Simulation summary

| Compound | Symmetry | System | Functional | Remark | Ionization potential [eV] | observed |
|---|---|---|---|---|---|---|
| gallium aluminum nitride GaAlN2 | Cm, no. 8 | (010)-oriented surface, 6.3 Å thin film | revPBE+D3 | - | 5.69 | - |
| In4GaAs2Sb3 (010) surface | Cm, no. 8 | 4.4 Å thin film | DFT (PBEsol) | - | 4.91 | - |
| InGaSeTe | P3m1, no. 156 | 2D sheet, number of layers: 3 | HSE06@PBE | doubtful | 5.60 | - |
| SnSb2Se2Te2 | R3m, no. 160 | 2D sheet, 1-layer-thick film | rVV10 | doubtful | 4.72 | - |
| PbFCl-type ZrOS (101) surface | - | 9.3 Å thin film | r2SCAN+D3(BJ)-ATM | - | 5.57 | - |
| BaSeO4 | Pnma | (100) surface, 9.2 Å film | LAK | - | 6.16 | - |
| trigonal Te (0001) surface | P3_121, no. 152 | 6.0 Å thin film | DFT (PBEsol) | - | 5.39 | Te (P3121): ionisation energy = 4.9 eV (photoemission threshold) |
| cadmium zinc telluride CdZnTe2 | P3m1, no. 156 | (11-20)-oriented surface, 8.8 Å thin film | DFT (r2SCAN) | - | 5.65 | - |
| monoclinic HfO2 (010) surface | - | 5.2 Å thin film | DFT (r2SCAN) | - | 4.06 | - |
| rutile-type MgH2 (100) surface | - | 11.3 Å thin film | DFT (PBE) | - | 6.08 | - |
| CsTlClBr (110) surface | P4mm, no. 99 | 13.7 Å thin film | HSE06@PBE | - | 5.77 | - |
| Ge7Si | C2/m | (001) surface, 8.0 Å film, hydrogen-capped | DFT (PBEsol) | - | 4.48 | - |
| gallium telluride GaTe | - | 2D sheet | WC | - | 5.27 | - |
| HfTiO4 | C2/m | (001) surface, 7.2 Å film | DFT (PBEsol) | - | 7.17 | - |
| GaAlAs2 | P3m1 | (11-20) surface, 6.0 Å film | PBE+D3 | - | 5.30 | - |
| zinc-blende SiGe (110) surface | F-43m, no. 216 | H-terminated 7.9 Å slab | DFT (PBE) | - | 4.62 | - |
| scandium aluminum nitride Sc3Al2N5 | C2/m, no. 12 | (110)-oriented surface, 11.6 Å thin film | DFT (PBE) | - | 4.63 | - |
| CuPt-ordered Ga2PAs (11-20) surface | - | 6.0 Å thin film | WC+SOC | - | 5.23 | - |
| In2AlAsSb2 (11-20) surface | P3m1, no. 156 | 4.5 Å thin film | DFT (PBE) | - | 5.03 | - |
| Sb2S3 | C2/m | sheet, 2 layers | HSE06@PBE | - | 6.26 | - |
| stishovite (SiO2) | P4_2/mnm, no. 136 | (001)-oriented surface, 4.0 Å thin film | r2SCAN+D4 | - | 7.38 | SiO2 (amorphous): ionisation energy = 9.4 eV |
| SnZnSe2 | R3m | sheet, 2 layers | HSE06@PBE | doubtful | 5.09 | - |
| matlockite PbFCl (100) surface | - | 6.1 Å thin film | HSE06@PBE | - | 6.97 | - |
| Hg2GeO4 | Fddd, no. 70 | 2D sheet, number of layers: 2 | PBE+D3(BJ) | - | 6.79 | - |